Computed values

At the r²SCAN level, an In atom (neighbours O at 2.07, 2.13, 2.15, 2.17 and 2.17 Å; nearest metal Ga at 3.08 Å; 3.81 Å from the defect) at interstitial H (charge +1; as a hydroxyl; nearest metals Zn at 2.6 Å, In at 2.6 Å, In at 2.7 Å, Zn at 2.9 Å and Ga at 3.2 Å) in amorphous InGaZnO4 generated with a cooling rate of 270 K/ps (remark: such values missed their lab check, which had only other elements; a learned potential made the glass; includes a lasting rearrangement of the glass) shows a C_Q(¹¹⁵In) of 171 MHz and a quadrupolar asymmetry parameter ηQ of 0.25.

According to LAK on r2SCAN geometries, an In atom (bonded to 6 O; 2.68 Å from the defect) at interstitial H (charge +1; as a hydroxyl; nearest metals Zn at 2.3 Å, In at 2.6 Å, In at 2.7 Å, In at 2.7 Å and In at 2.8 Å) in amorphous In-Zn oxide (In:Zn = 2:1) (remark: such values missed their lab check, which had only other elements; a learned potential made the glass; the structure isn't a minimum in HSE06) has a C_Q(¹¹⁵In) of -154 MHz.

At the r²SCAN level, an In atom (bonded to 6 O at 2.10 to 2.46 Å) in amorphous oxide of In and Ga in the atomic ratio 2:1 (no defects, quench #6) (remark: such values missed their lab check, which had only other elements; a learned potential made the glass) shows a C_Q(¹¹⁵In) of 245 MHz and a quadrupolar asymmetry parameter ηQ of 0.74.

According to r²SCAN, an In atom (bonded to 6 O at 2.09 to 2.25 Å) (the lower in coupling of 2 such) in amorphous In-Ga oxide (In:Ga = 3:1) (defect-free, quenched sample 6) (remark: such values missed their lab check, which had only other elements; a learned potential made the glass) has a C_Q(¹¹⁵In) of -109 MHz and a quadrupolar asymmetry parameter ηQ of 0.50.

At the r²SCAN level, an In atom (bonded to 6 O; 3.66 Å from the defect) at an O vacancy with one H 3.3 Å away (charge -1; as H on metal; the missing O was bonded to 3 In; the metals nearest to the vacant site are In at 1.4 Å, In at 1.9 Å, In at 2.3 Å, In at 3.1 Å and In at 3.8 Å) in amorphous In2O3 (remark: such values missed their lab check, which had only other elements; a learned potential made the glass; metals trap two of the electrons, and in HSE06 such forms are almost never as stable as charge +1; the sign means little, as η is near 1) shows a C_Q(¹¹⁵In) of 118 MHz and a quadrupolar asymmetry parameter ηQ of 0.98.

According to r²SCAN, an In atom (bonded to 5 O at 2.06 to 2.25 Å) in amorphous oxide of In and Zn in the atomic ratio 5:1 (no defects, quench #7) (remark: such values missed their lab check, which had only other elements; a learned potential made the glass) has a C_Q(¹¹⁵In) of -248 MHz and a quadrupolar asymmetry parameter ηQ of 0.89.

According to r²SCAN, an In atom (bonded to 5 O; to 6 O without the defect; 3.80 Å from the defect) at interstitial H (charge -1; as H on metal; nearest metals Zn at 1.7 Å, Zn at 1.8 Å, In at 2.9 Å, Zn at 3.0 Å and Zn at 3.2 Å) in amorphous oxide of In and Zn in the atomic ratio 1:2 (remark: such values missed their lab check, which had only other elements; a learned potential made the glass; usually not the lowest form at this charge) has a C_Q(¹¹⁵In) of 139 MHz and a quadrupolar asymmetry parameter ηQ of 0.78.

At the HSE06 on r2SCAN geometries level, an In atom (bonded to 6 O; 3.78 Å from the defect) at an O vacancy with one H 2.9 Å away (charge -1; as H on metal; the missing O was bonded to 2 In, 1 Ga and 1 Zn; the metals nearest to the vacant site are Ga at 1.6 Å, In at 1.9 Å, Zn at 2.3 Å, In at 2.3 Å and Zn at 3.0 Å) in amorphous InGaZnO_x (In/Ga/Zn molar ratio 2/1/1) (remark: such values missed their lab check, which had only other elements; a learned potential made the glass; it may ionize in a larger cell; metals trap two of the electrons, and in HSE06 such forms are almost never as stable as charge +1) shows a C_Q(¹¹⁵In) of -234 MHz.

At the r²SCAN level, an In atom (bonded to 5 O; 3.55 Å from the defect) at an O vacancy holding one H (charge +1; as H on metal; the missing O was bonded to 3 In and 1 Ga; nearest metals Ga at 1.9 Å, In at 2.3 Å, In at 2.5 Å, In at 2.8 Å and In at 3.5 Å) in amorphous InGaZnO_x (In/Ga/Zn molar ratio 10/1/1) (remark: such values missed their lab check, which had only other elements; a learned potential made the glass) shows a C_Q(¹¹⁵In) of -355 MHz and a quadrupolar asymmetry parameter ηQ of 0.50.

According to r²SCAN, an In atom (bonded to 5 O; to 4 O without the defect; 2.52 Å from the defect) at interstitial H (charge -1; as a hydroxyl; nearest metals In at 2.5 Å, In at 2.5 Å, Zn at 2.9 Å, In at 2.9 Å and Zn at 3.0 Å) in amorphous InGaZnO_x (In/Ga/Zn molar ratio 2/1/3) (remark: such values missed their lab check, which had only other elements; a learned potential made the glass; metals trap two of the electrons, and in HSE06 such forms are almost never as stable as charge +1; includes a lasting rearrangement of the glass) has a C_Q(¹¹⁵In) of -137 MHz and a quadrupolar asymmetry parameter ηQ of 0.47.

At the LAK on r2SCAN geometries level, an In atom (bonded to 6 O; to 5 O without the defect; 2.84 Å from the defect) at interstitial H (charge +1; as a hydroxyl; nearest metals In at 2.6 Å, In at 2.7 Å, In at 2.8 Å, Zn at 3.0 Å and In at 3.1 Å) in amorphous In-Zn oxide (In:Zn = 1:1) (remark: such values missed their lab check, which had only other elements; a learned potential made the glass) shows a C_Q(¹¹⁵In) of -182 MHz.

At the HSE06 on r2SCAN geometries level, an In atom (bonded to 5 O at 2.09 to 2.21 Å) in amorphous InGaZnO_x (In/Ga/Zn molar ratio 3/2/1) (no defects, quench #4) (remark: such values missed their lab check, which had only other elements; a learned potential made the glass) shows a C_Q(¹¹⁵In) of 254 MHz.

According to HSE06 on r2SCAN geometries, an In atom (bonded to 6 O; 3.95 Å from the defect) at an O vacancy (charge 0; the missing O was bonded to 3 In; nearest metals In at 1.5 Å, In at 2.3 Å, In at 2.8 Å, In at 3.8 Å and In at 3.9 Å) in amorphous InGaZnO_x (In/Ga/Zn molar ratio 4/1/1) (remark: such values missed their lab check, which had only other elements; a learned potential made the glass; includes a lasting rearrangement of the glass) has a C_Q(¹¹⁵In) of -102 MHz.

At the LAK on r2SCAN geometries level, an In atom (bonded to 5 O; 2.83 Å from the defect) at an O vacancy (charge 0; the missing O was bonded to 4 In; nearest metals In at 1.9 Å, In at 2.3 Å, In at 2.6 Å, In at 2.6 Å and In at 2.8 Å) in amorphous InGaZnO_x (In/Ga/Zn molar ratio 3/1/1) (remark: such values missed their lab check, which had only other elements; a learned potential made the glass; it may ionize in a larger cell) shows a C_Q(¹¹⁵In) of -240 MHz.

At the LAK on r2SCAN geometries level, an In atom (bonded to 6 O; 3.76 Å from the defect) at an O vacancy holding one H (charge +1; as H on metal; the missing O was bonded to 1 In and 3 Zn; nearest metals Zn at 2.1 Å, Zn at 2.2 Å, Zn at 2.4 Å, In at 2.4 Å and Zn at 3.1 Å) in amorphous oxide of In and Zn in the atomic ratio 1:5 (remark: such values missed their lab check, which had only other elements; a learned potential made the glass) shows a C_Q(¹¹⁵In) of -235 MHz.

According to r²SCAN, an In atom (bonded to 5 O at 2.07 to 2.23 Å) (the lower in coupling of 2 such) in amorphous InGaZnO_x (In/Ga/Zn molar ratio 2/1/2) (no defects, quench #5) (remark: such values missed their lab check, which had only other elements; a learned potential made the glass) has a C_Q(¹¹⁵In) of -206 MHz and a quadrupolar asymmetry parameter ηQ of 0.20.

According to LAK on r2SCAN geometries, an In atom (bonded to 5 O; 2.86 Å from the defect) at an O vacancy holding one H (charge +1; as H on metal; the missing O was bonded to 2 In, 1 Ga and 1 Zn; nearest metals Ga at 2.1 Å, In at 2.2 Å, Zn at 2.3 Å, In at 2.9 Å and Ga at 3.5 Å) in amorphous InGaZnO_x (In/Ga/Zn molar ratio 2/3/1) (remark: such values missed their lab check, which had only other elements; a learned potential made the glass) has a C_Q(¹¹⁵In) of 190 MHz.

According to HSE06 on r2SCAN geometries, an In atom (bonded to 5 O; 3.95 Å from the defect) at interstitial H (charge -1; as H on metal; nearest metals Zn at 1.7 Å, In at 1.9 Å, Zn at 2.2 Å, In at 2.5 Å and Zn at 2.9 Å) in amorphous oxide of In and Zn in the atomic ratio 1:3 (remark: such values missed their lab check, which had only other elements; a learned potential made the glass; usually not the lowest form at this charge) has a C_Q(¹¹⁵In) of 186 MHz.

According to r²SCAN, an In atom (bonded to 6 O; 2.90 Å from the defect) at interstitial H (charge +1; as a hydroxyl; nearest metals Ga at 2.6 Å, In at 2.7 Å, In at 2.8 Å, In at 2.9 Å and Zn at 3.3 Å) in amorphous InGaZnO_x (In/Ga/Zn molar ratio 5/1/6) (remark: such values missed their lab check, which had only other elements; a learned potential made the glass) has a C_Q(¹¹⁵In) of -300 MHz and a quadrupolar asymmetry parameter ηQ of 0.18.